First-principles data

Compound & Space group & Case & Theory & Result \\
\hline
CsGaS2-mC16 & C2/c & (001) surface, 16.6 Å film & PBEsol+D3 & ionization potential 4.99 eV \\
fcc Ir & Fm-3m & neutral C interstitial, 27-atom cell, from the pure elements & PET-MAD-S 1.6 (machine-learned potential) & formation energy 2.53 eV \\